{"compound": "Co4WNb", "space_group": "F-43m", "method": "DFT-PBEsol", "volume [Å³/atom]": 11.9}
{"compound": "MgSrBaS2I2", "space_group": "I4mm", "method": "DFT-PBEsol", "volume [Å³/atom]": 29.6}